Computed values

[r²SCAN] amorphous InGaZnO4 (a-InGaZnO4), O atom (bonded to 2 In and 1 Zn at 1.90 to 2.19 Å), quenched structure 2, no defects (remark: such values missed their lab check; a learned potential made the glass): C_Q (e²qQ/h) of ¹⁷O = 3.83 MHz, asymmetry parameter η of the electric field gradient tensor = 0.23